Calculated properties

At the ωB97X-D3(BJ) level, gaseous COS⁻ (doublet, anion of: carbonyl sulfide) (remark: the ion is at best metastable) shows a C-O distance of 1.205 Å, a C-S distance of 1.697 Å and a O-C-S angle of 136 degrees.